Computed values

1. single Ti atom on freestanding pristine monolayer 1H-MoSe2: HSE06+rVV10 on r²SCAN+rVV10 geometries (remark: not checked against measurements; the saddle is unconfirmed; a trap on the path costs more to leave; the highest hop lies on one face, not in the crossing; assumes that the spin changes freely) barrier to pass through the sheet from where it lands 0.71 eV
2. one Ca atom on substrate-free monolayer 1H-MoSe2 with a Mo-centred vacancy including three of its first-shell Se atoms (cut from the top face): HSE06+rVV10 on r²SCAN+rVV10 geometries (remark: not checked against measurements; the saddle is unconfirmed; leaving the opening costs more) barrier to pass through the sheet from where it lands (from above) 0.77 eV, barrier to pass through the sheet from where it lands (from below) 0.60 eV